Computed values

Task: estimate the DFT-r2SCAN result for Zn at the Σ17(410)[001] STGB in fcc Cu (one solute atom per 0.79 nm²) (remark: not checked against measurements).
Answer: energy change on moving the solute from a substitutional site in bulk Cu to the free-surface site where cleavage leaves it -0.27 eV